DFT results

Formula	Symmetry	Functional	Cell volume per atom [Å3/atom]
CaPt2GaPb	P4/nmm	r2SCAN	21